Computed values

Calculations on Ag$_2$HgSnSe$_4$ (space group I$\bar{4}$, tetragonal) with HSE06 hybrid DFT yield a theoretical energy gap of 0.43 eV.